DFT results

crystal	functional	Si-Cl internuclear distance to the outgoing ligand in the undissociated reactant [angstrom]	sum of Wiberg-Mayer bond orders to the leaving ligand	compliance-based force constant of the bond that breaks [N/m]	Q_Bader(L), L = leaving ligand, reactant geometry [e]	D_e to unrelaxed fragments [kJ/mol]
gas-phase reaction SiMeCl3 → SiMeCl2 + Cl	PBE0-D3(BJ)	2.040	0.89	287	-0.76	464